[r2SCAN+rVV10] gadolinium and niobium co-doped o-HfO2 (Pbcn), dopant contents 3.12% Gd and 3.12% Nb of cation sites, cell and ions relaxed to zero stress, single Hf30GdNbO64 SQS cell: ECN(O) = 2.9, average bond length of O = 2.079 Å
[HSE06 (relaxed in HSE06)] single H2O inserted into amorphous In-Ga-Zn oxide (2:1:2 cation ratio) as an intact molecule or an OH pair, at a site beside a void where it rests at charge 0 as two hydroxyls, with O bonded to Zn at 1.90 Å, In at 2.18 Å, and O bonded to Zn at 2.06 Å, Zn at 2.16 Å, Zn at 2.22 Å, Fermi level at the conduction band minimum, against water vapour (remark: a learned potential made the glass; not checked against measurements, and a related check on crystals missed; without dispersion; one site in one model; includes a lasting rearrangement of the glass): energy required to form the defect in charge state 0 = -0.50 eV
[r2SCAN meta-GGA] zinc-blende GaP (space group F-43m), Cl migration by the interstitial mechanism, path: the lowest for long-range travel, charge +1 (remark: not checked against measurements): migration barrier Em = 1.13 eV
[rev-vdW-DF2 with spin-orbit coupling] AbC AbC stacking configuration of the parallel PtSe2-on-ZrS2 bilayer, stacking sequence read from the bottom up, capital letters denote anions, lattice-matched by strain (remark: not checked against measurements): computed bandgap energy = 0.2 eV
[HSE06 ΔSCF on r2SCAN+rVV10 geometries] H-terminated Si(100)-(2×1) (one H per dimer atom), F atom (bonded to Si of the surface; one of 2 alike) of reacted XeF2 (split into Xe (with no bond to the surface) and 2 × F (on Si)), surface coverage 0.85 nm⁻² (remark: not checked against measurements; other products may be lower): F 1s binding energy shift relative to F bonded to Xe in gas-phase XeF2 = -1.06 eV
[transition-state theory on ωB97M-V//PBE0-D3(BJ)] gas-phase reaction BH2Ph → BH + C6H6 (remark: not checked against measurements): log10 of the high-pressure-limit rate constant in s⁻¹ at 200 °C = -32.0, log10 of the high-pressure-limit rate constant in s⁻¹ at 300 °C = -23.9, log10 of the high-pressure-limit rate constant in s⁻¹ at 400 °C = -18.2
[ωB97M-V//ωB97X-D3(BJ)] abstraction reaction ScCl3 + H → ScCl2 + HCl in the gas phase: Eckart tunneling correction factor for the highest transition state at 100 °C = 1, Eckart tunneling correction factor for the highest transition state at 200 °C = 1, Eckart tunneling correction factor for the highest transition state at 300 °C = 1, Eckart tunneling correction factor for the highest transition state at 400 °C = 1
[harmonic transition-state theory on optB88-vdW//rev-vdW-DF2] reaction Ti(CH3CH(CH3)O)3(NH)* → Ti(CH3CH(CH3)O)3* + NH* on N/Ti-terminated TiN(100) (remark: the same calculation in rev-vdW-DF2 missed its lab check on barriers): log10 kf(200 °C) in s⁻¹ = -10.9, log10 kf(300 °C) in s⁻¹ = -6.6, log10 kf(400 °C) in s⁻¹ = -3.7, log10 of the reverse rate coefficient in s⁻¹ per surface site at 300 °C, for unit coverages of the reacting species = 7.7
[r2SCAN + harmonic transition-state theory] O vacancy near the interface of amorphous Al2O3 on cubic bixbyite In2O3(001), 1.9 Å into the amorphous Al2O3 from interface 1, total charge +1, reaction: H in the O vacancy → the vacancy + H on a nearby anion (remark: one path at one site in one model; only H's modes are counted; no tunnelling; not checked against measurements): forward H/D kinetic isotope effect at 125 °C = 1.7, forward H/D kinetic isotope effect at 400 °C = 1.5, kinetic isotope effect on the reverse rate constant, kH/kD, at 125 °C = 3.4, kinetic isotope effect on the reverse rate constant, kH/kD, at 400 °C = 2.2
[RPBE + harmonic transition-state theory on rescaled r2SCAN geometries and vibrations] rhodium (space group Fm-3m), interstitial nitrogen (N_i) diffusion, N2 atmosphere at 1 bar, treated as a dilute solid solution with no compound precipitation (remark: the same calculation in r2SCAN missed its lab check on diffusivities): base-10 logarithm of the permeability in atoms per meter per second at 100 °C = -23.9, base-10 logarithm of the permeability in atoms per meter per second at 400 °C = -5.2, base-10 logarithm of the permeability in atoms per meter per second at 800 °C = 3.6
[B3LYP-D4/C-PCM] reaction of aqueous HF with Si(GeH3)(SiH3)2-H (a cluster model of SiGe) that breaks the Si-H bond, 3 additional explicit water molecules, 1 M etchant, associative mechanism (remark: this method missed its lab check): increase in Gibbs energy at 25 °C across the pair of points setting the barrier in ωB97M-V = 104.1 kJ/mol
[scalar-relativistic Hartree-Fock] pair of neutral Ti and Y atoms in vacuum, lowest-energy state found, zero impact parameter, as a function of c.m. collision energy (remark: not checked against measurements): classical turning point at 3 eV = 2.065 Å, classical turning point at 10 eV = 1.670 Å, classical turning point at 30 eV = 1.364 Å, classical turning point at 100 eV = 1.063 Å, classical turning point at 300 eV = 0.815 Å, classical turning point at 1000 eV = 0.571 Å
[PBE0-D3(BJ)//ωB97X-D3(BJ)] vapor-phase elimination of atomic O from IO2 to give IO (remark: not checked against measurements): ΔE_diss(0 K) = 2.33 eV
[HSE06//r2SCAN+rVV10] fluorinated bixbyite In2O3(111), with 3.4 bridging F per nm², after adsorbing 1.1 HF per nm², removal of one surface atom as H2O(g), 1.78 nm² cell (remark: not checked against measurements; a rebuilt layer, which a real surface needn't reach; an upper bound): removal energy at the easiest site found, with any ligands taken from the surface = 1.23 eV
[B3LYP-D4/C-PCM] first transition state in the aqueous cleavage of the Si-O bond of Si(OH)2-O in the ring Si(OH)2O(Si(OH)2O)3 (a cluster model of SiO2) by water (helped by H3PO4), 3 further explicit waters, etchant at 1 mol/L, associative path; at this point: Si-O forms: Si–O_LG distance (LG: leaving group) = 1.698 Å, imaginary-mode frequency νi (magnitude) = 127 cm⁻¹, r(Si–O, forming) = 2.292 Å, angle θ between the incipient bond and the bond to the leaving group (LG) = 179 °
[PBE0-D3(BJ)] gaseous V(SMe)4: d_V-S (central atom-ligand bond) = 2.202 Å, intrinsic atomic orbital partial charge on the central vanadium = 0.91 e, q_Bader(V), central atom = 1.59 e